First-principles data

When rocksalt-structured ZnO with substitutional Mn at a cation fraction of 8.33% (stress-free, one quasi-random Zn44Mn4O48 cell) is calculated with r²SCAN+rVV10, the Bader charge of Zn (average) is 1.33 e, the Bader charge of Mn (average) is 1.48 e and the Bader charge of O (average) is -1.35 e.

When cubic (B1) ZnO with 8.33% Na on the cation sublattice and 4.17% compensating vacancies on the O sublattice (stress-free, one quasi-random Zn44Na4O46 cell) is calculated with r²SCAN+rVV10, the Bader charge of Zn (average) is 1.31 e, the Bader charge of Na (average) is 0.85 e and the Bader charge of O (average) is -1.33 e.

When rocksalt-structured ZnO with substitutional Co at a cation fraction of 8.33% (stress-free, one quasi-random Zn44Co4O48 cell) is calculated with r²SCAN+rVV10, the Bader charge of Zn (average) is 1.34 e, the Bader charge of Co (average) is 1.32 e and the Bader charge of O (average) is -1.34 e.